MgPt4Ga2Al (R-3m) by r2SCAN => shear modulus of elasticity 45.4 GPa, modulus of elasticity 124 GPa, Poisson coefficient 0.36, crystal density 13.4 g/cm^3, B 135 GPa, universal anisotropy index A^U 0.64
germanium(II) sulfide (P6$_{3}$mc, no. 186) by r2SCAN+rVV10 => shear modulus of elasticity 15.7 GPa, modulus of elasticity 39.3 GPa, Poisson coefficient 0.25, crystal density 3.70 g/cm^3, B 17.4 GPa, universal anisotropy index A^U 3.8 [lab value: GeS (alpha-SnS type, Pnma): bulk modulus 40.7 GPa; GeS (amorphous): density 3.31 g/cm³ (freshly precipitated powder)]